First-principles data

When the etch step (*O)SiF3 + HCl(g) → *OH + SiClF3(g) (HCl breaking the last Si-O back bond; once the site has reacted with 1 HF) on hydroxylated α-quartz SiO2(0001) with 9.7 geminal silanols per nm² (lateral cell area of 1.44 nm²) is calculated with r²SCAN+rVV10 (remark: not checked against measurements), the adsorption energy of the reactant in the initial state, negative when bound is -0.30 eV, the net reaction energy including product desorption, relative to the separated reactants is 0.34 eV, the energy of the adsorbed products relative to the separated reactants, before desorption is -0.13 eV and the energy of the desorbed gaseous product relative to its adsorbed state is 0.47 eV.
When the etch step (*Si)2(*SiBr)SiBr + HBr(g) → (*Si)2SiBr2 + *SiHBr (HBr breaking the Si-Si dimer bond) on Si(100)-(2×1) slab fully Br-capped at the dimers, one Br per dimer atom (lateral cell area of 1.18 nm²) is calculated with HSE06-D3(BJ)//r²SCAN+rVV10 (remark: not checked against measurements), the adsorption energy of the reactant in the initial state, negative when bound is -0.23 eV and the reaction energy with the separated reactants as the zero of energy is 0.40 eV.